We ran HSE06 on Ba3Hf2O7 (I4/mmm, no. 139) and found that its calculated bandgap energy is 5.19 eV.

We ran r2SCAN+rVV10 on Bi4Sb2S9 (P21/m, no. 11) and found that its density ρ is 6.06 g/cc, its formation energy ΔEcp relative to the most competing phases is 8 meV/atom and its crystal binding energy relative to isolated atoms is 3.30 eV per atom.

We ran r2SCAN on a (10-11)-oriented ordered Ba1.5Ca0.5SnO3 surface (P-3m1, no. 164) and found that its surface energy is 0.76 J/m2.

We ran G0W0 from r2SCAN on potassium cuprate(III) (Cmcm, no. 63) (start: r²SCAN) and found that its G₀W₀/r²SCAN gap difference Eg(direct) − Eg(fundamental) is 0.41 eV.

When the (100) surface of Nb2SeF14 (P21/c) is calculated with r2SCAN+rVV10, the ionization potential (IP) is 10.40 eV.

We ran r2SCAN+rVV10 on a (0001)-oriented YIr2Si surface (P63/mmc, no. 194) and found that its workfunction is 2.94 eV.

We ran r2SCAN on a (011)-oriented Ti3IrN surface (Cmcm, no. 63) and found that its workfunction is 3.89 eV.

When Mg3NbRh4 (Pmmm) is calculated with r2SCAN, the total magnetic moment per atom is 0.00 μB per atom.

We ran r2SCAN on a (10-12)-oriented Hf2ZrC3 surface (P-3m1, no. 164) (remark: on (10−12), O next to Hf, H to C and Hf) and found that its Ea(H2O* dissociation, r2SCAN) is 0.29 eV and its H2O dissociation TS energy (r2SCAN) is -0.416 eV.

When Ta2TeSe2 (P21/m, no. 11) is calculated with r2SCAN+rVV10, the cell volume per atom is 21.5 Å³ per atom.

When Tl2ZnSnS4 (I-42m, no. 121) is calculated with HSE06 with spin-orbit coupling, the minimum direct gap minus fundamental gap from HSE06 with spin-orbit coupling is 0.00 eV and the Eg(HSE06) − Eg(HSE06+SOC) is 0.21 eV.

We ran DD-RSH-CAM with spin-orbit coupling on epsilon-InSe (P-6m2) and found that its calculated minimum direct energy gap less the fundamental gap with the dielectric-dependent range-separated hybrid DD-RSH-CAM is 0.00 eV.